Simulation summary

| crystal | symmetry | case | functional | remark | result |
|---|---|---|---|---|---|
| single Mg interstitial in amorphous sp² BN | - | most stable site in each amorphous cell, cell-averaged | HSE06 on r²SCAN geometries | not checked against measurements; the glass is a bond-switching model; a charge between them is left out, as it didn't stay on the guest | (2+/0) thermodynamic transition level above the valence band edge 1.07 eV |
| monoclinic HfO2 | P2_1/c, No. 14 | Au interstitial, charge 0, spin 1/2, about C1 symmetry, nucleus: O with 3 Hf at 2.03 to 2.16 Å, 2.71 Å from the atom with the most spin | HSE06 | this charge is never the stable one | l = 1 component of the spin population in the atom's PAW sphere 0.040 electrons |
| bare Ru(0001) | - | reaction HfCp(NMe2)3 → C11H22HfN3* + H* (by C-H scission; HfCp(NMe2)3 = (cyclopentadienyl)tris(dimethylamido)hafnium) at a full inhibitor layer of diethyl sulfide (bound by Et2S → C2H5S* + C2H5*; 2.5 per nm²), 1.57 nm² cell, gas at 10 Pa | transition-state theory on r²SCAN+rVV10 | not checked against measurements; an unconfirmed saddle; the inhibitors move aside, over an unknown barrier; with estimated vibrations | Arrhenius activation energy of the reaction from the adsorbed state at 250 °C 0.96 eV; log₁₀ of the Arrhenius prefactor for the surface reaction starting from the adsorbed state, in s⁻¹, at 250 °C 8.4; log10 of the forward rate constant from the adsorbed state (s⁻¹) at 250 °C -0.9; log kb (base 10, backward reaction, s⁻¹) at 250 °C 11.0; base-10 logarithm of the reactive sticking coefficient, 250 °C -12.4 |
| short-circuited metal-insulator-metal stack (metal: Ag(111), insulator: wurtzite GaN(0001)) | - | 8 cation planes thick, fcc Ag strained to fit the film, abrupt single-domain model, at the interface that the polarization points toward | r²SCAN+rVV10 | not checked against measurements | interlayer spacing between the last cation layer of the film and the first electrode layer 2.41 angstrom; interface-plane rumpling on the electrode side 0.15 angstrom; electrode Bader charge (half nearest the interface) -1.69 e/nm²; average net Bader charge of the outermost N in the film -1.57 e; maximum N–cation rumpling at the film's termination (positive for N outward) -0.67 angstrom |
| amorphous In-Ga-Zn oxide (In:Ga:Zn = 2:1:1) | - | O atom (bonded to 2 In and 1 Ga; 1.73 Å from the defect) at interstitial H (charge +1; as a hydroxyl; nearest metals Zn at 2.5 Å, In at 2.5 Å, In at 2.6 Å, Ga at 2.7 Å and In at 3.1 Å) | LAK on r²SCAN geometries | such values missed their lab check; a learned potential made the glass | ¹⁷O quadrupole coupling C_Q (eQV_zz/h) 4.13 MHz |
| amorphous SiO2 with 4.1 OH per nm² | - | reaction O-H* + BuCHCH2 → O-(BuCHCH2·H)* (BuCHCH2 = 1-hexene), 1.45 nm² cell | optB88-vdW//r²SCAN+rVV10 | r2SCAN+rVV10 missed its lab check on barriers; a higher saddle may lie on the way; an unconfirmed saddle; one patch of a glass that a learned potential made; the slab has a lower form | activation energy Ea referenced to the adsorbed state 1.48 eV; saddle-point energy relative to the isolated reactants 0.51 eV |
| dissociative ionization of gaseous CHFI2 into CHFI + I⁺ + 2 e⁻ by electron impact | - | - | B2GP-PLYP-D3(BJ)//ωB97X-D3(BJ) | this method's mean absolute error is over its lab check's limit | thermochemical threshold Eth(0 K) 12.32 eV |
| the reaction SiHF3* → SiF3* + H* on Rh(211) | - | - | harmonic transition-state theory on rev-vdW-DF2 | this method missed its lab check on barriers; the path may rise further; it probably has a faster way to split; only an estimate, as no saddle converged | log10 of the forward rate coefficient in s⁻¹ at 200 °C 11.9; log10 of the forward rate coefficient in s⁻¹ at 300 °C 11.9; log10 of the forward rate coefficient in s⁻¹ at 400 °C 12.0; log10(k_rev/s⁻¹) at 300 °C, per site at unit coverages -0.4; log10 of the probability of reaction per surface impingement from the gas at 300 °C -1.6 |
| anti-NiAs-type MoH | - | - | rev-vdW-DF2 | - | nearest-neighbour H-H distance 2.372 angstrom; shortest H-Mo interatomic distance 2.059 angstrom; nearest-neighbour Mo-Mo distance 2.909 angstrom |
| the reaction SiF2I2* → SiF2I* + I* on Si-terminated tetragonal MoSi2(112) | - | - | r²SCAN+rVV10//rev-vdW-DF2 | the same calculation in rev-vdW-DF2 missed its lab check | activation energy (Ea) relative to the adsorbed reactant state 0.31 eV; transition-state energy relative to the gas-phase reactant -0.25 eV |
| Pca2₁ HfO2 with Sc on 12.5% and Nb on 12.5% of the cation sites | - | zero stress, one Hf24Sc4Nb4O64 SQS supercell, coherent switching, oxygen moving across the cation planes, Pbcm pathway | r2SCAN | the same calculation in r2SCAN+rVV10 missed its lab check; real films switch at far lower fields | forward intrinsic coercive field (maximum-slope estimate from the switching path) 18.3 MV/cm; homogeneous-switching coercive field from the path's steepest slope, backward 17.6 MV/cm |
| amorphous InGaZnO4 with a low mass density of 5.24 g cm⁻³ | - | Zn atom (neighbours O at 1.90, 1.92 and 1.93 Å; H at 1.79 Å; nearest metal In at 2.94 Å; 1.79 Å from the defect) at interstitial H (charge -1; as H on metal; nearest metals Zn at 1.8 Å, In at 1.9 Å, In at 2.8 Å, Ga at 2.8 Å and In at 3.1 Å) | HSE06 ΔSCF on r²SCAN geometries | not checked against measurements; a learned potential made the glass; usually not the lowest form at this charge; without the cell's charged background, about 0.2 eV higher per unit of positive charge | Zn 2p chemical shift in binding energy, referenced to the average of all Zn sites in the defect-free film -0.36 eV |
| MoCo2B4 | Immm | axes a < b < c | r²SCAN + Boltzmann transport with electron-phonon scattering | this method missed its lab check | electron-phonon resistivity at 295 K along [100] 10.8 uOhm cm; ρph along the b axis at 295 K 8.84 uOhm cm; ρc(295 K), phonon-limited 14.7 uOhm cm; phonon-limited electrical resistivity at 295 K from the direction-averaged conductivity 11.0 uOhm cm; phonon-limited electron mean free path at 295 K, calculated as ρλ divided by the phonon-limited resistivity 13.5 nm |
| sapphire (Al2O3) | - | Ca on the Al site, μ_tot(q = +2) = 3 μB, μ_tot(q = +1) = 2 μB | r²SCAN + one-dimensional multiphonon theory with HSE06 coupling | the spin is unsure; one charge would lose its carrier to a band; such values missed their lab check badly, and real capture can be far faster | hole trapping cross-section at 300 K, direct multiphonon mechanism, trap charge +1 before capture 3.4e-24 cm² |
| amorphous Si3N4 with 4.3×10¹⁴ cm⁻² NH2 and 4.3×10¹⁴ cm⁻² NH | - | reaction [CH3O3S]* + Ru(tmm)(CO)3 → [CH3O3S]Ru(tmm)(CO)2* + CO (Ru(tmm)(CO)3 = tricarbonyl(trimethylenemethane)ruthenium) at a full inhibitor layer of methanesulfonic acid (bound by MeSO3H + NH2* → CH3SO3* + NH3; 3.4 per nm²), less one molecule per cell,, supercell area 1.16 nm², p_gas = 10 Pa | transition-state theory on rev-vdW-DF2//r²SCAN+rVV10 | not checked against measurements; an unconfirmed saddle; its edge-sharing tetrahedra may be unusually reactive; one patch of a glass that a learned potential made; the slab has a lower form; with estimated vibrations | Arrhenius activation energy of the reaction from the adsorbed state at 250 °C 1.88 eV; log10 of the forward rate constant from the adsorbed state (s⁻¹) at 250 °C -4.6; log kb (base 10, backward reaction, s⁻¹) at 250 °C 8.4; base-10 logarithm of the reactive sticking coefficient, 250 °C -17.7 |
| an O vacancy with added NH near the interface of amorphous Al2O3 on amorphous InGaZnO4 | - | 0.2 Å into the amorphous InGaZnO4 from interface 1 | HSE06 | one site in one model; the passivant doesn't stay bonded at the defect | total spin moment in charge state +3 1 μB; Hirshfeld spin population of the most spin-polarized atom, N, charge state +3 0.63 μB |